When the first intermediate on the reaction path for Al–O cleavage by HF2⁻(aq) in Al2O3 modeled as the AlCl2(H2O)-OAl(OH)2(H2O) cluster (3 further explicit waters, etchant at 1 mol/L, a path on which the metal first binds the new group; at this point: with the bond whole and a new group other than water on the metal) is calculated with ωB97M-V/SMD//B3LYP-D4, the Al-O Wiberg bond order (bond to the leaving group) is 0.36, the intrinsic atomic orbital charge on the central Al is 1.23 e, the intrinsic atomic orbital charge on the leaving O is -0.90 e and the Al-F Wiberg bond order (new bond) is 0.42.
We ran ωB97M-V/SMD//B3LYP-D4 on the first transition state in the aqueous cleavage of the Al-O bond of Al(OH)2(H2O)-OSi(OH)3 (a cluster model of a silicate of Al) by oxalic acid (3 further explicit waters, etchant at 1 mol/L, a path on which the metal first binds the new group; at this point: Al-O forms) and found that its Al-O Wiberg bond order (forming bond) is 0.10.